Q: What does LAK on r2SCAN geometries give for an H atom (neighbours Zn at 1.73 Å (which has 4 O), Zn at 1.76 Å (4 O), In at 2.35 Å (5 O); nearest O at 2.26 and 2.33 Å) with the most spin in its sphere at interstitial H (charge 0; as H on metal; nearest metals Zn at 1.7 Å, Zn at 1.8 Å, In at 2.4 Å, Zn at 2.5 Å and In at 3.2 Å) in amorphous InGaZnO4 (remark: a learned potential made the glass; this form is never the stable one in HSE06)?
A: The s-orbital spin population in the atom's PAW sphere is 0.184 electrons.